Simulation summary

trigonal Mn2Pt3Zn (P-3m1) was studied in BEEF-vdW (remark: not the ground state), where its cell volume per atom equals 15.3 A^3/atom. Within vdW-DF-cx, MgMn2NbO6 (P1) is found to have an electron effective mass m* of 2.64 mₑ. tetragonal Na5CuN2 (I4/mmm) (-0.5% uniaxial strain along [001]) was studied in r²SCAN, where its avg. transverse strain ε_T equals 0.062 %. monoclinic Cd5ZnS4TeSe (Pm) was studied in MN12-SX, where its theoretical E_g (direct) equals 1.155 eV. Zr3AlN (Cmcm) (+1.5% uniaxial strain along [001]) was studied in MS0, where its near-Fermi-level density of states (DOS, window half-width ≈ 0.2 eV) equals 0.528 states/eV per atom. TaRuGe (P-6m2) was studied in MS-B86bl, where its cell volume per atom equals 15.1 A^3/atom. orthorhombic Nb6Mg3Ag (Amm2) was studied in r²SCAN, where its enthalpy of formation equals 0.13 eV atom⁻¹. rhombohedral Sr3Rh7Cu2 (R-3m) (at 2.5 GPa) was studied in BEEF-vdW, where its near-Fermi-level density of states (DOS, window half-width ≈ 0.4 eV) equals 1.136 states/eV per atom. Within HSE03, Hf3Zr2MnGaSb2 (Amm2) (spins alternating (001) planes) is found to have a theoretical electronic band gap of 0.00 eV. Within MGGAC, rhombohedral CaSnC2O6 (R-3) (+3% biaxial strain in the (0001) plane) is found to have a direction-averaged hole mass m_h (harmonic mean) of 2.816 mₑ. Within r²SCAN, MnAl2Ge (Cmcm) (spins alternating (001) planes) is found to have a cell volume per atom of 14.9 A^3/atom. orthorhombic HgZnSe2 (Ima2) was studied in r²SCAN, where its enthalpy of formation equals -0.52 eV atom⁻¹.